crystal, symmetry, method, result
trigonal MoSi₂C₃, "P3m1, No. 156", r2SCAN+SOC, "near-Fermi-level density of states (DOS, window half-width ≈ 0.2 eV) 0.219 states/eV per atom"
GaSb, -, PBEsol, V/N 29 Å³ per atom
InGaAl2N4, I-4, PBE0@PBE, theoretical E_g (direct) 3.920 eV
tetragonal KAgCl₂, "P4/mmm, No. 123", PBEsol, V/N 25 Å³ per atom